crystal, space group, method, theoretical least direct gap [eV], theoretical band gap with spin-orbit coupling [eV]
C₁₄H₁₀O₄N₂, "P1̄, #2", HSE06, 3.04, 2.78